Crystal & Case & Theory & Remark & ⁷¹Ga quadrupolar coupling constant C_Q [MHz] \\
\hline
a-InGaO (In:Ga = 1:1) & Ga atom (bonded to 5 O; 3.44 Å from the defect) at interstitial H (charge -1; as H on metal; nearest metals In at 1.8 Å, Ga at 2.1 Å, In at 2.3 Å, Ga at 3.3 Å and In at 3.4 Å) & HSE06 on r²SCAN geometries & such values missed their lab check; a learned potential made the glass; usually not the lowest form at this charge & -8.8 \\